crystal	symmetry	system	method	remark	result
Ti3VSi4	Pmmm	[100] axis strained by +2.4%, remaining dimensions unchanged	PET-OMat-S (machine-learned potential)	-	energy relative to the unstrained cell 5.752 meV/atom; uniaxial stress, positive in tension 5.122 GPa
PtS	P42/mmc	+0.75% biaxial strain in the (001) plane	PBE	-	energy relative to the unstrained cell 0.977 meV/atom; mean in-plane stress, positive in tension 1.147 GPa
FeCo7	Cmm2	-2% uniaxial strain along [010]	MACE-MPA-0 (machine-learned potential)	-	energy relative to the unstrained cell 4.396 meV/atom; uniaxial stress, positive in tension -6.442 GPa
ScGaAlN3	Imm2	-1% isotropic strain within the (001) plane	PBE	-	energy relative to the unstrained cell 3.222 meV/atom; mean in-plane stress, positive in tension -5.040 GPa
zinc-blende gallium bismuthide	-	uniaxially strained by -0.8% along [001]	PBEsol	-	energy relative to the unstrained cell 0.217 meV/atom; uniaxial stress, positive in tension -0.286 GPa
Cu3Al5	Pmm2	uniaxially strained by -0.75% along [001]	EAM (force field)	-	energy relative to the unstrained cell 0.407 meV/atom; uniaxial stress, positive in tension -1.239 GPa
ZrTaC2	P4/mmm	-0.8% isotropic strain within the (001) plane	PET-MAD-S 1.6 (machine-learned potential)	-	energy relative to the unstrained cell 2.986 meV/atom; mean in-plane stress, positive in tension -5.069 GPa
4H-barium ruthenate	P63/mmc	+3% isotropic strain within the (0001) plane	PET-OMAD-S (machine-learned potential)	-	energy relative to the unstrained cell 16.15 meV/atom; mean in-plane stress, positive in tension 6.133 GPa
Cd3ZnTe2Se2	Pm	-0.75% biaxial strain in the (001) plane	PET-OMat-S (machine-learned potential)	-	energy relative to the unstrained cell 0.736 meV/atom; mean in-plane stress, positive in tension -0.512 GPa
Sn3SiGe4	P3m1	+1% biaxial strain in the (0001) plane	GFN1-xTB (tight binding)	-	energy relative to the unstrained cell 2.010 meV/atom; mean in-plane stress, positive in tension 1.113 GPa
ordered Sn0.5Ge0.5Te	R-3m	+0.8% isotropic strain within the (0001) plane	r2SCAN	-	energy relative to the unstrained cell 0.902 meV/atom; mean in-plane stress, positive in tension 0.665 GPa
ordered InAs0.75P0.25	P-43m	[001] axis strained by +2.25%, remaining dimensions unchanged	CHGNet 0.3.0 (machine-learned potential)	-	energy relative to the unstrained cell 1.902 meV/atom; uniaxial stress, positive in tension 0.962 GPa
Pb2FeTaO6	Fm-3m	+1% uniaxial strain along [111]	PBEsol	not the ground state; doubtful: the cells may be in different spin or electronic states, so their differences needn't come from the stated change	energy relative to the unstrained cell -7.252 meV/atom
GeSi2N4	Cc	-2.25% (001) biaxial strain, out-of-plane dimension fixed	PET-OMat-S (machine-learned potential)	-	energy relative to the unstrained cell 19.07 meV/atom; mean in-plane stress, positive in tension -13.74 GPa
ordered Cs0.5Rb0.5Cl	P4/mmm	-1% isotropic strain within the (001) plane	PET-MAD-S 1.6 (machine-learned potential)	-	energy relative to the unstrained cell 0.947 meV/atom; mean in-plane stress, positive in tension -0.463 GPa
Pt3S2Se4	C2/m	-2.4% biaxial strain in the (001) plane, other dimensions held	PET-MAD-S 1.6+D3(BJ) (machine-learned potential)	doubtful: it relaxed to a cell whose proportions differ from the given one's by over 8%	energy relative to the unstrained cell 14.60 meV/atom; mean in-plane stress, positive in tension -4.963 GPa
Sc2GaAl3N6	Cm	uniaxially strained by +1% along [100]	MACE-MPA-0 (machine-learned potential)	-	energy relative to the unstrained cell 0.575 meV/atom; uniaxial stress, positive in tension 1.836 GPa
ordered Sn0.25Si0.75O2	C2	uniaxially strained by +3% along [010]	rigid-ion Morse (force field)	-	energy relative to the unstrained cell 0.988 meV/atom; uniaxial stress, positive in tension 0.715 GPa
K3RbSeTe4	Imm2	-0.5% biaxial strain in the (001) plane	PET-OMat-S (machine-learned potential)	-	energy relative to the unstrained cell 0.172 meV/atom; mean in-plane stress, positive in tension -0.127 GPa
FeCoNi	Imm2	+3% biaxial strain in the (001) plane, other dimensions held	MACE-MPA-0 (machine-learned potential)	-	energy relative to the unstrained cell 23.13 meV/atom; mean in-plane stress, positive in tension 10.34 GPa
zinc-blende InP	F-43m	-1% uniaxial strain along [111]	Vashishta (force field)	-	energy relative to the unstrained cell 0.745 meV/atom; uniaxial stress, positive in tension -0.937 GPa
NaBiS2	R-3m	+1% uniaxial strain along [11-20]	PBEsol	-	energy relative to the unstrained cell 0.511 meV/atom; uniaxial stress, positive in tension 0.728 GPa
wurtzite beryllium oxide	P63mc	+0.5% isotropic strain within the (0001) plane	r2SCAN	-	energy relative to the unstrained cell 0.560 meV/atom; mean in-plane stress, positive in tension 2.671 GPa
antifluorite potassium oxide	-	uniaxially strained by +1.6% along [111]	PBEsol	-	energy relative to the unstrained cell 0.338 meV/atom; uniaxial stress, positive in tension 0.361 GPa